* hexagonal TiB₂ [P6/mmm, #191], C trapped at a vacancy of Ti: r²SCAN+rVV10 on rescaled r²SCAN geometries (remark: not checked against measurements) base-10 logarithm of the number of vacancies per host atom needed to bind half of the carbon atoms at 100 °C -50.7, base-10 logarithm of the number of vacancies per host atom needed to bind half of the carbon atoms at 400 °C -28.5, base-10 logarithm of the number of vacancies per host atom needed to bind half of the carbon atoms at 800 °C -18.2